{"compound": "TiN(001)/amorphous HfO₂/TiN(001) with an excess of 5.2 O atoms nm⁻²", "system": "mean line of the regular Hf atoms 3 to 5.5 Å from the metal in the amorphous HfO2 in a stack", "method": "PBEsol on r²SCAN geometries", "remark": "one small model of the interface; the stack has a lower, rebuilt form; the frozen core made Hf's shifts 21% too large in test molecules", "1σ site-to-site variation in initial-state ΔBE(Hf 4f) [eV]": 0.24}
{"compound": "monoclinic HfO2(010) between Mo(110) electrodes", "system": "mean line of the regular Hf atoms 3 to 5.5 Å from the metal in the monoclinic HfO2(010) in a stack", "method": "PBEsol on r²SCAN geometries", "remark": "one small model of the interface; the frozen core made Hf's shifts 21% too large in test molecules", "1σ site-to-site variation in initial-state ΔBE(Hf 4f) [eV]": 0.03}
{"compound": "amorphous HfO₂ film on amorphous InGaZn₄O₇", "system": "mean line of the regular Hf atoms inside the amorphous HfO2 in a stack", "method": "PBEsol on HSE06 geometries", "remark": "one small model of the interface; the frozen core made Hf's shifts 21% too large in test molecules", "1σ site-to-site variation in initial-state ΔBE(Hf 4f) [eV]": 0.26}
{"compound": "Ti₃AlC–monoclinic HfO₂–Ti₃AlC junction with all three layers (001)-oriented", "system": "mean line of the regular Hf atoms 3 to 5.5 Å from the metal in the monoclinic HfO2(001) in a stack", "method": "PBEsol on r²SCAN geometries", "remark": "one small model of the interface; the frozen core made Hf's shifts 21% too large in test molecules", "1σ site-to-site variation in initial-state ΔBE(Hf 4f) [eV]": 0.20}
{"compound": "HfO₂ (monoclinic, (001) orientation) on SiO₂ (amorphous)", "system": "mean line of the regular Hf atoms inside the monoclinic HfO2 in a stack", "method": "PBEsol on HSE06 geometries", "remark": "one small model of the interface; the frozen core made Hf's shifts 21% too large in test molecules", "1σ site-to-site variation in initial-state ΔBE(Hf 4f) [eV]": 0.09}
{"compound": "monoclinic HfO2(001) between TaN(001) electrodes", "system": "mean line of the regular Hf atoms 3 to 5.5 Å from the metal in the monoclinic HfO2(001) in a stack", "method": "PBEsol on r²SCAN geometries", "remark": "one small model of the interface; the stack has a lower, rebuilt form; the frozen core made Hf's shifts 21% too large in test molecules", "1σ site-to-site variation in initial-state ΔBE(Hf 4f) [eV]": 0.36}